## CuAg3Ge4P4S4 (space group #160)
SCAN+rVV10 results
computed band gap: 0.00 eV

## In2PSb (space group #46), (010)-oriented surface, slab thickness = 11.0 Å
HSE06 hybrid DFT results
computed band gap: 1.10 eV

## CoNi4Cu3 (space group #1)
HSE06 hybrid DFT results
computed band gap: 0.00 eV

## K2LiScCl6 (space group #87), (100)-oriented surface, slab thickness = 10.3 Å
HISS results
computed band gap: 5.68 eV

## BaSrIn2P2 (space group #74)
optB86b-vdW results
computed band gap: 0.00 eV

## HfZrIBr3Cl2 (space group P1)
HSE03 results
remark: doubtful: the cells may differ in a second way, such as a distortion that only some of them made, so their differences needn't come from the stated change
computed band gap: 0.63 eV

## Sn2MnTe4 (space group #12), (100)-oriented surface, slab thickness = 13.5 Å
PBEsol+DMFT results
computed band gap: 0.00 eV

## Zr2NbBi (space group #123)
vdW-DF-cx results
computed band gap: 0.00 eV

## TiCrC (space group R3m)
MS-B86bl results
computed band gap: 0.00 eV

## Ta2NbC3 (space group #164), (10-10)-oriented surface, slab thickness = 10.9 Å
HSE06 hybrid DFT results
computed band gap: 0.00 eV

## Cu3Si2 (space group R-3m), (10-11) surface, 9.3 Å film
AM05 results
computed band gap: 0.00 eV

## Cs2HgSnTe4 (space group #121), (100)-oriented surface, slab thickness = 4.5 Å
HISS results
computed band gap: 2.45 eV